Simulation summary

formula  case  functional  remark  net Ru growth per cycle (200 °C) [atoms/nm²]  net Ru growth per cycle (300 °C) [atoms/nm²]
thermal ALD of Ru on Ru(10-15) from Ru(cymene)(chd), then O2, then H2  doses: 10 Pa for 2 s then 100 Pa for 10 s then 100 Pa for 10 s, with 5 s purges, chd: 1,3-cyclohexadiene, cymene: p-cymene  a mean-field microkinetic model on optB88-vdW//rev-vdW-DF2 (worse than guessing on published processes)  this model missed its lab check; every site acts as a step edge in the model; the precursor already loosens a ligand as it lands; the model has no sink for the precursor's carbon, so any that stays limits growth; unlimited, CVD-like growth from an endless supply of gas, with solid C favoured  24  38000